compound	symmetry	case	theory	computed bandgap energy [eV]
BaGeO3	P212121	(001) surface, 19.3 Å film	DFT (r2SCAN)	4.03
monoclinic Zr2HfSi3N8	Pm	-	HSE06@PBE	3.21